DFT results

Task: estimate the PBEsol ΔSCF on r2SCAN+rVV10 geometries result for a surface Si atom (bonded to 3 O, and to O of the adsorbate; 1.7 Å below the adsorbate-free surface's top heavy atom) beside reacted SO2 (inserted into a surface Si-O bond) on amorphous SiO2 with 4.1 OH groups/nm² (coverage 0.69 per nm²) (remark: its lab check passed, but had no case like this; one small patch, and a learned potential made the glass; the surface is metastable, as it has a lower form; other products may be lower).
Answer: Si 2p3/2 XPS binding energy referred to the vacuum level of the surface before adsorption and calibrated to a single measured peak 108.84 eV and Si 2p3/2 core-level shift with respect to the substrate line 0.25 eV

Task: estimate the PBEsol ΔSCF on r2SCAN+rVV10 geometries result for a surface Si atom (bonded to H and 2 Si, and to Ru of the adsorbate; 0.4 Å above the adsorbate-free surface's top heavy atom) beside the adsorbed product of the step Si-H* + RuCp2 → Si-Ru(C5H5)* + CpH on hydrogen-passivated Si(100)-2×1 surface with a single H on every dimer atom (coverage 0.85 per nm²) (remark: its lab check passed, but had no case like this; the product may have lower forms).
Answer: Si 2p3/2 XPS binding energy referred to the vacuum level of the surface before adsorption and calibrated to a single measured peak 104.11 eV and Si 2p3/2 core-level shift with respect to the substrate line 0.12 eV